{"formula": "CaAuZn2Ge", "sg": "I4mm", "xc": "WC", "formation energy per atom [eV/atom]": -0.48}
{"formula": "C8H10ClN3O", "sg": "P-1, #2", "case": "at 1.5 GPa", "xc": "HSE06+D3(BJ)", "calculated direct band gap [eV]": 3.682}
{"formula": "Pb2ZnFeO6", "sg": "R3, #146", "case": "+3% uniaxial strain along [0001]", "xc": "DFT (r2SCAN)", "average Poisson strain [%]": -0.935}
{"formula": "NiCoRe6", "sg": "P-6m2, #187", "case": "on the lattice of Cu6CoNi", "xc": "DFT (PBEsol)", "mean density of states in a window of roughly ±0.2 eV centred on EF [states/eV per atom]": 0.681}